BaGe3TeSe3 [Cm] / PET-OMat-S (machine-learned potential) / Voigt–Reuss–Hill shear modulus 10.44 GPa / Young's modulus E in the Hill approximation 26.95 GPa / frequency of the highest optical mode at Γ in the computed cell 217.1 cm-1 / ν_H 0.291 / speed of sound (longitudinal, polycrystalline) 2.636 km s⁻¹ / transverse elastic wave velocity in the polycrystal 1.431 km s⁻¹
LaPd4Ge2 [P42/mnm] / HSE06 (remark: doubtful: it includes the strain energy of another functional's geometry) / formation energy from the elements -0.9 eV per atom
Sr3SiCl2 [Immm] / HSE06 / calculated minimum direct energy gap 0.673 eV
As₃Cu₄GeSr₂ [No. 115], neutral interstitial As (Asᵢ), 30-atom simulation cell / r²SCAN+SOC / electronic density of states near the Fermi level (within about 0.4 eV) 0.332 states/eV per atom
CHfSZr [No. 160] / HISS / calculated bandgap energy 0.0 eV
BaPb₂S₃ [No. 164], neutral Pb-on-S antisite defect (PbS) (next to 6 Pb), relative to the pure elements, supercell of 24 atoms / optB86b-vdW (remark: doubtful: it includes the strain energy of another functional's geometry) / formation energy E_f 3.7 eV
CaPb [No. 123] / PET-OMAD-S (machine-learned potential) / V/N 29 Å^3/atom
(110) NiPt₂Y₃ surface [No. 123], 12.1 Å slab / PBEsol / electronic density of states near the Fermi level (within about 0.2 eV) 0.663 states/eV per atom
(110) Cu₃Ge₂Sr surface [No. 12], 3.9 Å slab / r²SCAN / average nearest-neighbor distance 2.492 Å / geometric slab thickness excluding atomic radii 2.674 Å / minimum nearest-neighbour distance 2.339 Å
(110) Al₂AsBi surface [No. 122], 10.6 Å slab / TPSS (remark: doubtful: it includes the strain energy of another functional's geometry) / E_surf 0.5 J m⁻²
CoNb₃ [No. 223] / MACE-MPA-0 (machine-learned potential) / V/N 16 Å^3/atom
Fe4Zn3, (001) film, about 10 Å thick ({100} on the underlying cubic axes), with Hg for the outermost Zn / PBEsol / vacuum work function 4.5 eV
IrSnZr [No. 190], Al incorporated on the Sn sublattice (AlSn), site fraction 1/12 / r²SCAN+SOC / electronic density of states near the Fermi level (within about 0.4 eV) 0.340 states/eV per atom
La₂SnY [No. 123], neutral Y-on-Sn antisite defect (YSn), 32-atom simulation cell / optB88-vdW / electronic density of states near the Fermi level (within about 0.4 eV) 1.193 states/eV per atom
MoNbS₂Se₂ [No. 12], sheet, 2 ML / rVV10 / electronic density of states near the Fermi level (within about 0.2 eV) 0.598 states/eV per atom
Au₇PtTi [No. 44] / r²SCAN / formation energy from the elements -0.1 eV per atom